We ran PBEsol on TiSnO$_{4}$ [I$\bar{4}$m2, No. 119] (+4.5% biaxial strain parallel to (001)) and found that its calculated smallest valence-to-conduction band gap at the same k-point is 2.503 eV.
When Sr$_{3}$BiBr$_{3}$ [Pm$\bar{3}$m, No. 221] is calculated with DD-r²SCANH, the calculated smallest valence-to-conduction band gap at the same k-point is 2.832 eV.
We ran HISS+SOC on SnW$_{2}$Se$_{6}$ [C2/m, No. 12] (remark: doubtful: the gap is so narrow that the bands may be crossed or inverted) and found that its calculated smallest valence-to-conduction band gap at the same k-point is 0.103 eV.
We ran r2SCAN on Na$_{2}$SiGeH$_{6}$ [Pm, No. 6] and found that its calculated smallest valence-to-conduction band gap at the same k-point is 2.782 eV.
When K$_{2}$CdSnS$_{4}$ [I$\bar{4}$2m, No. 121] (external pressure of 1.5 GPa) is calculated with DSH, the calculated smallest valence-to-conduction band gap at the same k-point is 4.075 eV.
We ran HSE06 on Mg$_{3}$Hg$_{2}$ZnS$_{6}$ [P3m1, No. 156] and found that its calculated smallest valence-to-conduction band gap at the same k-point is 1.579 eV.
When MgNbVO$_{2}$F$_{8}$ [Cm, No. 8] is calculated with HSE06+D3(BJ), the calculated smallest valence-to-conduction band gap at the same k-point is 4.788 eV.
We ran GFN1-xTB (tight binding) on Mo$_{3}$SnS$_{6}$Se$_{2}$ [P3m1, No. 156] (remark: doubtful: it relaxed to a cell whose proportions differ from the given one's by over 8%) and found that its calculated smallest valence-to-conduction band gap at the same k-point is 0.561 eV.
We ran PBE0 on half-Heusler ZrPtPb and found that its calculated smallest valence-to-conduction band gap at the same k-point is 2.676 eV.
We ran HSE06+D3(BJ) on SnSiSSe$_{3}$ [P3m1, No. 156] (cell parameters taken from SnGeSSe$_{3}$) and found that its calculated smallest valence-to-conduction band gap at the same k-point is 1.771 eV.
When ordered Mg$_{0.75}$Cd$_{0.25}$O [P4/mmm, No. 123] (cell parameters taken from Mg$_{3}$ZnO$_{4}$) is calculated with LDA, the calculated smallest valence-to-conduction band gap at the same k-point is 3.537 eV.
We ran optB86b-vdW on LiSc$_{2}$NbO$_{6}$ [R3, No. 146] and found that its calculated smallest valence-to-conduction band gap at the same k-point is 3.848 eV.
We ran LDA on In$_{2}$TaNbO$_{8}$ [P2, No. 3] and found that its calculated smallest valence-to-conduction band gap at the same k-point is 3.478 eV.
We ran GW (G0W0 from HSE06) on LiBSiO4 [I-4] and found that its calculated smallest valence-to-conduction band gap at the same k-point is 10.76 eV.
When HfTiSi$_{2}$O$_{8}$ [C222, No. 21] (uniaxial strain ∥ [010]: -2.25%) is calculated with HSE06, the calculated smallest valence-to-conduction band gap at the same k-point is 4.048 eV.
When Pb$_{6}$CdSTe$_{6}$ [R3m, No. 160] is calculated with LDA, the calculated smallest valence-to-conduction band gap at the same k-point is 0.572 eV.